{"formula": "HfSn2S2Se4", "sg": "C2/m", "case": "sheet, 1 layer", "xc": "r2SCAN+D3(BJ)", "cleavage energy [J/m²]": 0.29}
{"formula": "HfNb2VN4", "sg": "P3m1", "case": "neutral vacant Nb site (Va_Nb) (site 1 of 2), 32-atom supercell", "xc": "DFT-PBEsol", "density of states within about 0.4 eV of the Fermi level [states/eV per atom]": 0.381}
{"formula": "Hf6TiC7", "sg": "R-3m", "case": "neutral vacant C site (Va_C) (site 1 of 4), 42-atom host supercell, chemical potentials taken from the elemental phases", "xc": "PET-OMat-S (machine-learned potential)", "formation energy [eV]": 0.48}
{"formula": "infinite-layer CaCuO2", "case": "Cl incorporated on the O sublattice (Cl_O), site fraction 1/16", "xc": "DFT (LDA)", "density of states within about 0.4 eV of the Fermi level [states/eV per atom]": 0.170}
{"formula": "(100)-oriented Ti8ZnSb2 surface", "sg": "C2/m", "case": "13.5 Å thick", "xc": "DFT-HSE06", "density of states within about 0.2 eV of the Fermi level [states/eV per atom]": 0.526}
{"formula": "Hf4ZrS8Te2", "case": "P substituting for S (site 2 of 4) in a sheet, 1 in 24", "xc": "optPBE-vdW", "remark": "doubtful", "work function [eV]": 5.61}
{"formula": "BaCuPS4", "sg": "I-4", "xc": "PET-OMat-S (machine-learned potential)", "volume [Å³ per atom]": 26.9}
{"formula": "Li4CdP2", "sg": "R-3m", "xc": "DFT-PBEsol", "lattice constant a [Å]": 4.336, "lattice constant c [Å]": 24.06}